Simulation summary

| formula | system | functional | remark | result |
|---|---|---|---|---|
| ethanol vapor adsorbed on unpassivated Ir(111) | molecular adsorbate, areal density 0.98 nm⁻² | r2SCAN+rVV10 | - | deformation energy of the surface 0.04 eV; deformation energy of the adsorbate 0.04 eV; interaction energy of the deformed adsorbate and surface -1.02 eV; nonlocal dispersion term of the adsorption energy -0.36 eV |
| CO on 1 ML fcc-site H preadsorbed on Ru(0001) | molecular adsorbate, areal density 0.99 nm⁻² | r2SCAN+rVV10 | - | deformation energy of the surface 0.98 eV; deformation energy of the adsorbate 0.03 eV; interaction energy of the deformed adsorbate and surface -1.91 eV; nonlocal dispersion term of the adsorption energy -0.12 eV; zero-point energy change on adsorption 0.09 eV; highest harmonic wavenumber of the adsorbate 2046 cm-1 |
| (benzene)(1,3-cyclohexadiene)ruthenium adsorbed on bare W(110) | coverage 0.88 per nm², intact | r2SCAN+rVV10 | partly dissociated, with a bond stretched by over 18% | deformation energy of the surface 0.37 eV; deformation energy of the adsorbate 7.04 eV; interaction energy of the deformed adsorbate and surface -11.13 eV; nonlocal dispersion term of the adsorption energy -1.34 eV |
| ZrCl₄ adsorbed on amorphous HfO₂ with 6.7 F per nm² | molecular adsorbate, areal density 0.84 nm⁻² | r2SCAN+rVV10 | one small patch, and a learned potential made the glass; the surface is metastable, as it has a lower form; a bond of the surface opens | deformation energy of the surface 2.06 eV; deformation energy of the adsorbate 1.08 eV; interaction energy of the deformed adsorbate and surface -5.42 eV; nonlocal dispersion term of the adsorption energy -0.58 eV; zero-point energy change on adsorption 0.03 eV; highest harmonic wavenumber of the adsorbate 484 cm-1 |
| SO2 adsorbed on hydroxylated monoclinic ZrO2(-111), with 4.5 bridging OH per nm² | coverage 0.75 per nm², intact | r2SCAN+rVV10 | a bond of the surface opens | deformation energy of the surface 2.22 eV; deformation energy of the adsorbate 0.45 eV; interaction energy of the deformed adsorbate and surface -4.54 eV; nonlocal dispersion term of the adsorption energy -0.31 eV; zero-point energy change on adsorption 0.08 eV; highest harmonic wavenumber of the adsorbate 985 cm-1 |
| AlMe3 adsorbed on bare β-Ga2O3(010) | molecular adsorbate, areal density 0.73 nm⁻² | r2SCAN+rVV10 | partly dissociated, with a bond stretched by over 18%; the surface is metastable, as it has a lower form; at best metastable, as a reacted form is lower in r2SCAN+rVV10 | deformation energy of the surface 1.20 eV; deformation energy of the adsorbate 2.48 eV; interaction energy of the deformed adsorbate and surface -6.40 eV; nonlocal dispersion term of the adsorption energy -0.42 eV |
| AlMe2Cl adsorbed on AlN(10-10), with one F on each top Al and one H on each top N | coverage 1.08 per nm², intact | r2SCAN+rVV10 | - | deformation energy of the surface 0.15 eV; deformation energy of the adsorbate 0.26 eV; interaction energy of the deformed adsorbate and surface -1.58 eV; nonlocal dispersion term of the adsorption energy -0.35 eV |
| HCHO on the bare molybdenum (110) surface | molecular adsorbate, areal density 0.89 nm⁻² | r2SCAN+rVV10 | - | deformation energy of the surface 0.16 eV; deformation energy of the adsorbate 2.59 eV; interaction energy of the deformed adsorbate and surface -5.43 eV; nonlocal dispersion term of the adsorption energy -0.25 eV; zero-point energy change on adsorption 0.04 eV; highest harmonic wavenumber of the adsorbate 3020 cm-1 |
| TiI₄ adsorbed on the hydroxylated (0001) surface of α-Al₂O₃, with 15.3 bridging OH groups per nm² | molecular adsorbate, areal density 0.73 nm⁻² | r2SCAN+rVV10 | - | deformation energy of the surface 1.87 eV; deformation energy of the adsorbate 3.94 eV; interaction energy of the deformed adsorbate and surface -7.44 eV; nonlocal dispersion term of the adsorption energy -0.78 eV; zero-point energy change on adsorption 0.01 eV; highest harmonic wavenumber of the adsorbate 268 cm-1 |
| SiH₂I₂ adsorbed on a freestanding MoS₂ monolayer with one S vacancy per 16 top-layer S sites | molecular adsorbate, areal density 0.72 nm⁻² | r2SCAN+rVV10 | - | deformation energy of the surface 0.00 eV; deformation energy of the adsorbate 0.00 eV; interaction energy of the deformed adsorbate and surface -0.51 eV; nonlocal dispersion term of the adsorption energy -0.37 eV; zero-point energy change on adsorption 0.01 eV; highest harmonic wavenumber of the adsorbate 2257 cm-1 |
| ZrCp(NMe2)3 adsorbed on β-Si3N4(0001) with 6.0 NH2 and 6.0 NH per nm² | coverage 0.67 per nm², intact | r2SCAN+rVV10 | - | deformation energy of the surface 0.02 eV; deformation energy of the adsorbate 0.09 eV; interaction energy of the deformed adsorbate and surface -1.04 eV; nonlocal dispersion term of the adsorption energy -0.60 eV |
| W(CO)6 adsorbed on bare Si(100), with buckled dimers (p(2×2)) | coverage 0.85 per nm², intact | r2SCAN+rVV10 | at best metastable, as a reacted form is lower in r2SCAN+rVV10 | deformation energy of the surface 0.47 eV; deformation energy of the adsorbate 2.45 eV; interaction energy of the deformed adsorbate and surface -3.66 eV; nonlocal dispersion term of the adsorption energy -0.46 eV |
| EtOH adsorbed on amorphous SiO2 with 4.1 F per nm² | molecular adsorbate, areal density 0.69 nm⁻² | r2SCAN+rVV10 | one small patch, and a learned potential made the glass; the surface is metastable, as it has a lower form | deformation energy of the surface 0.04 eV; deformation energy of the adsorbate 0.00 eV; interaction energy of the deformed adsorbate and surface -0.57 eV; nonlocal dispersion term of the adsorption energy -0.32 eV |
| CoCp(CO)2 adsorbed on amorphous InGaZnO4 with 6.9 OH per nm² | molecular adsorbate, areal density 0.86 nm⁻² | r2SCAN+rVV10 | one small patch, and a learned potential made the glass; the surface is metastable, as it has a lower form | deformation energy of the surface 0.14 eV; deformation energy of the adsorbate 0.02 eV; interaction energy of the deformed adsorbate and surface -1.07 eV; nonlocal dispersion term of the adsorption energy -0.42 eV |
| HCHO/NiSi(010) adsorption system, bare substrate, Pnma axes with b < a and b < c | molecular adsorbate, areal density 0.89 nm⁻² | r2SCAN+rVV10 | the thin slab distorts; the surface is metastable, as it has a lower form | deformation energy of the surface 0.28 eV; deformation energy of the adsorbate 2.52 eV; interaction energy of the deformed adsorbate and surface -5.55 eV; nonlocal dispersion term of the adsorption energy -0.19 eV; zero-point energy change on adsorption 0.10 eV; highest harmonic wavenumber of the adsorbate 3053 cm-1 |
| SiH2(NEt2)2 adsorbed on bare Si0.5Ge0.5(100), with buckled dimers (p(2×2)) | molecular adsorbate, areal density 0.41 nm⁻² | r2SCAN+rVV10 | one random arrangement of the alloy | deformation energy of the surface 0.47 eV; deformation energy of the adsorbate 0.67 eV; interaction energy of the deformed adsorbate and surface -2.96 eV; nonlocal dispersion term of the adsorption energy -0.70 eV |
| SiMe3Cl adsorbed on TiN(111), with a full layer of O in the places of the next N | molecular adsorbate, areal density 1.08 nm⁻² | r2SCAN+rVV10 | an idealized termination | deformation energy of the surface 0.00 eV; deformation energy of the adsorbate 0.00 eV; interaction energy of the deformed adsorbate and surface -0.39 eV; nonlocal dispersion term of the adsorption energy -0.33 eV |
| SF6 adsorbed on bare Cu(111) | coverage 1.14 per nm², intact | r2SCAN+rVV10 | at best metastable, as a reacted form is lower in r2SCAN+rVV10 | deformation energy of the surface 0.00 eV; deformation energy of the adsorbate 0.00 eV; interaction energy of the deformed adsorbate and surface -0.27 eV; nonlocal dispersion term of the adsorption energy -0.22 eV |
| CO₂ on the bare platinum (111) surface | molecular adsorbate, areal density 0.94 nm⁻² | r2SCAN+rVV10 | - | deformation energy of the surface 0.00 eV; deformation energy of the adsorbate 0.00 eV; interaction energy of the deformed adsorbate and surface -0.27 eV; nonlocal dispersion term of the adsorption energy -0.17 eV; zero-point energy change on adsorption 0.01 eV; highest harmonic wavenumber of the adsorbate 2384 cm-1 |
| ZnEt2 adsorbed on hydroxylated hexagonal La2O3(0001), with 10.0 OH per nm² | molecular adsorbate, areal density 0.83 nm⁻² | r2SCAN+rVV10 | one of several forms of this termination; the surface is metastable, as it has a lower form | deformation energy of the surface 0.54 eV; deformation energy of the adsorbate 0.71 eV; interaction energy of the deformed adsorbate and surface -2.53 eV; nonlocal dispersion term of the adsorption energy -0.49 eV |
| SiH₂Cl₂ on the wurtzite ZnO (101̄0) surface, bare | molecular adsorbate, areal density 0.75 nm⁻² | r2SCAN+rVV10 | partly dissociated, with a bond stretched by over 18%; a bond of the surface opens | deformation energy of the surface 2.59 eV; deformation energy of the adsorbate 3.85 eV; interaction energy of the deformed adsorbate and surface -9.14 eV; nonlocal dispersion term of the adsorption energy -0.33 eV; zero-point energy change on adsorption 0.04 eV; highest harmonic wavenumber of the adsorbate 2324 cm-1 |
| O₃ adsorption complex on hydroxylated rutile SnO₂(110) (4.7 terminal OH/nm², 4.7 bridging OH/nm²) | molecular adsorbate, areal density 0.78 nm⁻² | r2SCAN+rVV10 | - | deformation energy of the surface 0.02 eV; deformation energy of the adsorbate 0.00 eV; interaction energy of the deformed adsorbate and surface -0.32 eV; nonlocal dispersion term of the adsorption energy -0.14 eV; zero-point energy change on adsorption 0.03 eV; highest harmonic wavenumber of the adsorbate 1226 cm-1 |
| trifluoroacetylacetone (enol) adsorbed on hydroxylated anatase TiO2(001), with 4.7 terminal OH per nm² | molecular adsorbate, areal density 0.78 nm⁻² | r2SCAN+rVV10 | the real surface's reconstruction is left out | deformation energy of the surface 0.34 eV; deformation energy of the adsorbate 0.07 eV; interaction energy of the deformed adsorbate and surface -1.31 eV; nonlocal dispersion term of the adsorption energy -0.45 eV |
| RuCp2 adsorbed on diamond(100)-(2×1), with one H on each dimer atom | molecular adsorbate, areal density 0.99 nm⁻² | r2SCAN+rVV10 | - | deformation energy of the surface 0.00 eV; deformation energy of the adsorbate 0.00 eV; interaction energy of the deformed adsorbate and surface -0.46 eV; nonlocal dispersion term of the adsorption energy -0.40 eV |